DFT results

We ran HSE06 hybrid DFT on Ti2C (space group Pbcn) (remark: doubtful: it includes the strain energy of another functional's geometry) and found that its enthalpy of formation is -0.73 eV/atom.